DFT results

[r²SCAN with HSE06 band edges] Ba2PtZrO6 (Fm-3m), Cr on Zr's site (remark: further charges may be stable): emission FWHM at 300 K for electron capture in charge state 0 = 0.47 eV